According to DFT (PBEsol), the Au-Cu-Sn compound Au2CuSn3 (C2/m) has a volume of 21.1 Å³/atom. According to WC, AgZnGa (P3m1) (remark: doubtful) has a density of states within about 0.4 eV of the Fermi level of 0.336 states/eV per atom. At the DFT (PBEsol) level, cobalt niobium germanide (CoNbGe2) (P4/nmm) shows a bulk modulus of 172 GPa. At the sX-LDA level, BiCa2NZn (P4/mmm) shows a density of states within about 0.4 eV of the Fermi level of 0.102 states/eV per atom. At the MACE-MPA-0 (machine-learned potential) level, a Zr(Sn) center in stannite-type copper zinc tin selenide (1 in 5) shows a substitution energy of -1.76 eV. At the HISS level, the (11-20) surface of Zr3NbC2N2 (P-6m2) (6.3 Å film) shows a work function of 3.58 eV. At the PET-OMAD-S (machine-learned potential) level, Al3As2Sb (Imm2) shows a volume of 24.8 Å³/atom. According to DFT (PBEsol), the Zr-Co-Li-Ni compound Zr6Co6LiNi2 (Immm) has a formation energy of -0.30 eV/atom. At the DFT (r2SCAN) level, IrAsTe (P21/c) shows a hole mass (harmonic mean over directions) of 0.294 m_e. According to DFT (PBEsol), the (010) surface plane of praseodymium iridium germanide (PrIrGe) (Pnma) (4.4 Å film) has a mean distance to the nearest neighbour of 2.526 Å, a distance between the film's outermost nuclei of 2.715 Å and a shortest distance between two atoms of 2.460 Å. According to DFT (LDA), the (010) surface of SrCa4O5 (C2/m) (6.8 Å film) has an ionization energy of 3.37 eV. At the DFT (PBEsol) level, a neutral Ag(Al) center (site 2 of 3) in Ti-Ag-Al compound Ti2AgAl3 (Amm2) (36-atom cell, from the pure elements) shows a formation energy of 0.65 eV. According to hybrid DFT (HSE06), a neutral Ba(Ti) center in barium titanium tin oxide (Ba3Ti2SnO9) (Cmm2) (30-atom cell, from the pure elements) has a formation energy of 8.87 eV. At the hybrid DFT (HSE06) level, a Ni(Pd) center (5-fold site) in Mg-Pd-Sn compound MgPd4Sn2 (R-3m) (1 in 16) shows a density of states within about 0.4 eV of the Fermi level of 0.383 states/eV per atom. According to vdW-DF2, an I(S) center (next to 3 Mo) in Mo3NbS4Se4 (Pmm2) (1 in 16) (remark: doubtful: it includes the strain energy of another functional's geometry) has a substitution energy of 1.29 eV. At the DFT (PBEsol) level, the (110) surface plane of Ti-W-Mn compound TiW2Mn (F-43m) (6.5 Å film) shows a mean distance to the nearest neighbour of 2.587 Å, a distance between the film's outermost nuclei of 4.468 Å and a shortest distance between two atoms of 2.539 Å. According to HISS, the Ca-Sc-Au compound CaScAu4 (P4/mmm) has a computed band gap of 0.00 eV. According to rMS-RPBEl, SnGe6Si (Cm) has a density of states within about 0.4 eV of the Fermi level of 0.040 states/eV per atom. At the PET-MAD-S 1.6 (machine-learned potential) level, Cu2S2SeSi (Imm2) shows a formation energy of -0.51 eV/atom. According to DFT (PBEsol), titanium palladium germanide (TiPdGe) (P-6m2) has a formation energy of -0.71 eV/atom. At the DFT (PBEsol) level, the (110) surface plane of Ti-Fe-Ir-Ga compound TiFeIrGa (F-43m) (10.5 Å film) shows a surface energy of 2.50 J/m2. According to DFT (r2SCAN), the (110) surface plane of Ti-Ru-Au compound Ti2RuAu (P4/mmm) (6.4 Å film) has a work function of 4.32 eV. At the MACE-MPA-0 (machine-learned potential) level, a Sb(P) center (3-fold site) in barium phosphide (BaP3) (C2/m) (1 in 24) shows a substitution energy of 0.70 eV. According to r²SCANh, a S(I) center (next to 6 Ca) in CaINSr (P-6m2) (1 in 8) has a computed widest gap near the Fermi level of 2.683 eV, a computed gap between filled and empty levels of 0.000 eV, a net spin moment of the cell of 1 μB and a largest spin moment on one atom of 0.238 μB.